Simulation summary

We ran PBEsol on rutile-type O2Ru (-1.2% (001) biaxial strain) and found that its density of states within about 0.2 eV of the Fermi energy is 0.533 states/eV per atom, its energy difference ΔE with respect to the unstrained lattice is 4.106 meV/atom and its average in-plane normal stress (+ tensile, − compressive) is -5.315 GPa. When the zirconium tin selenide ZrSnSe4 (No. 115) (at a pressure of 4 GPa) is calculated with LDA, the density of states within about 0.2 eV of the Fermi energy is 0.189 states/eV per atom. When the tantalum sulfide TaS2 (No. 166) (-1.5% (0001) biaxial strain) is calculated with vdW-DF-C09, the density of states within about 0.2 eV of the Fermi energy is 0.447 states/eV per atom, the energy difference ΔE with respect to the unstrained lattice is 5.404 meV/atom and the average in-plane normal stress (+ tensile, − compressive) is -3.312 GPa. We ran r2SCAN on CSi2Sn2 (No. 160) and found that its density of states within about 0.2 eV of the Fermi energy is 0.171 states/eV per atom. We ran optB88-vdW on the gold oxide AuO2 (No. 69) (initial structure: Fmmm, form 1) and found that its density of states within about 0.2 eV of the Fermi energy is 0.935 states/eV per atom and its average vF is 2.186 10⁵ m/s. When an ultrathin sheet of titanium tin selenide TiSnSe4 is calculated with LDA (VWN) (remark: doubtful), the density of states within about 0.2 eV of the Fermi energy is 0.213 states/eV per atom. We ran PBEsol on PtIrSi2 (Pmn21) (+2% biaxial strain in the (001) plane, other dimensions held) and found that its density of states within about 0.2 eV of the Fermi energy is 0.139 states/eV per atom, its energy difference ΔE with respect to the unstrained lattice is 17.27 meV/atom and its average in-plane normal stress (+ tensile, − compressive) is 9.219 GPa. We ran r2SCAN on intermetallic TaCo2 (No. 227) (+1% (111) biaxial strain) and found that its density of states within about 0.2 eV of the Fermi energy is 0.798 states/eV per atom, its degree of spin polarisation around EF is 19.42 % and its maximum spin magnetic moment on a single atom is 1.484 μ_B. We ran PBE on ScPd5 (F-43m) and found that its density of states within about 0.2 eV of the Fermi energy is 0.830 states/eV per atom. When CCrNNb (No. 156) (+3% (11-20) biaxial strain) is calculated with PBEsol, the density of states within about 0.2 eV of the Fermi energy is 0.182 states/eV per atom, the energy difference ΔE with respect to the unstrained lattice is 35.99 meV/atom and the average in-plane normal stress (+ tensile, − compressive) is 19.85 GPa. We ran LDA on intermetallic PtHgIn (No. 156) and found that its density of states within about 0.2 eV of the Fermi energy is 0.389 states/eV per atom. We ran rev-vdW-DF2 on the lead silicide PbSi2 (No. 12) (remark: doubtful) and found that its density of states within about 0.2 eV of the Fermi energy is 0.091 states/eV per atom. We ran WC on GePb4Sn3 (No. 3) and found that its density of states within about 0.2 eV of the Fermi energy is 0.211 states/eV per atom. Measurements on CoPd (phase not stated) find an ordered moment of 2 μB (for Co, neutron diffraction). When intermetallic CoPd (No. 166) is calculated with LDA, the density of states within about 0.2 eV of the Fermi energy is 1.101 states/eV per atom, the average vF is 3.143 10⁵ m/s, the degree of spin polarisation around EF is -61.02 % and the maximum spin magnetic moment on a single atom is 1.803 μ_B. We ran r2SCAN on intermetallic InGa4Bi5 (No. 160) and found that its density of states within about 0.2 eV of the Fermi energy is 0.091 states/eV per atom. We ran AM05 on the titanium chromium aluminum carbide TiCr3Al2C2 (No. 156) (uniaxial [11-20] strain of +3%) and found that its density of states within about 0.2 eV of the Fermi energy is 0.609 states/eV per atom. We ran revPBE+SOC on intermetallic ZrTiPb2 (No. 51) and found that its density of states within about 0.2 eV of the Fermi energy is 0.500 states/eV per atom. When NbCrP8 (C2) is calculated with TPSS, the density of states within about 0.2 eV of the Fermi energy is 0.270 states/eV per atom. When AsOSbZn (No. 129) is calculated with PBEsol, the density of states within about 0.2 eV of the Fermi energy is 0.147 states/eV per atom. We ran WC+SOC on B2 NiAl (Pm-3m) (on the lattice of RuAl) and found that its density of states within about 0.2 eV of the Fermi energy is 0.452 states/eV per atom and its maximum spin magnetic moment on a single atom is 0.000 μ_B. When the indium aluminum antimonide InAlSb2 (No. 38) (sheared by +3% between the [100] and [010] axes) is calculated with r2SCAN, the density of states within about 0.2 eV of the Fermi energy is 0.420 states/eV per atom and the shearing stress is 0.806 GPa. We ran LDA on Sr2TiNbO6 (P4/mmm) and found that its density of states within about 0.2 eV of the Fermi energy is 0.186 states/eV per atom. When β-Pt2Si (uniaxial [0001] strain of +3.6%) is calculated with PBEsol, the density of states within about 0.2 eV of the Fermi energy is 0.218 states/eV per atom. When corundum V2O3 (R-3c) (+1.5% shear strain between [0001] and [1-100]) is calculated with LDA (remark: doubtful), the density of states within about 0.2 eV of the Fermi energy is 0.414 states/eV per atom and the degree of spin polarisation around EF is 6.70 %. We ran PBE on the tungsten molybdenum nitride WMoN2 (No. 156) (+1.5% (11-20) biaxial strain) and found that its density of states within about 0.2 eV of the Fermi energy is 0.695 states/eV per atom, its energy difference ΔE with respect to the unstrained lattice is 6.998 meV/atom and its average in-plane normal stress (+ tensile, − compressive) is 6.076 GPa. When gray antimony (Sb) (-2.25% (10-10) biaxial strain) is calculated with r2SCAN (remark: doubtful: the k-mesh, or the interpolation on it, may be too coarse), the density of states within about 0.2 eV of the Fermi energy is 0.101 states/eV per atom. We ran PBEsol on Ca2CdNiO6 (P4/mmm) (on the lattice of Ca2CuNiO6) and found that its density of states within about 0.2 eV of the Fermi energy is 0.754 states/eV per atom and its degree of spin polarisation around EF is -48.77 %. When S2Se2TaW (No. 156) (+1.5% (0001) biaxial strain) is calculated with vdW-DF-C09 (remark: doubtful: the average over energy may be far from the value at the Fermi level itself, and can even change the other way), the density of states within about 0.2 eV of the Fermi energy is 0.453 states/eV per atom. When bcc Ta ((001) biaxial strain, ε∥ = +2%, ε⊥ = 0) is calculated with PBEsol, the density of states within about 0.2 eV of the Fermi energy is 1.361 states/eV per atom, the average vF is 5.849 10⁵ m/s, the energy difference ΔE with respect to the unstrained lattice is 18.41 meV/atom and the average in-plane normal stress (+ tensile, − compressive) is 8.313 GPa. We ran PBEsol on Ag3AsLi3P (No. 156) (at a pressure of 5 GPa) and found that its density of states within about 0.2 eV of the Fermi energy is 0.055 states/eV per atom. We ran PBE on intermetallic IrAgCd4Al2 (No. 160) (at a pressure of 5 GPa) and found that its density of states within about 0.2 eV of the Fermi energy is 0.369 states/eV per atom. When the platinum germanide Pt2Ge (No. 194) is calculated with PBEsol, the density of states within about 0.2 eV of the Fermi energy is 0.687 states/eV per atom.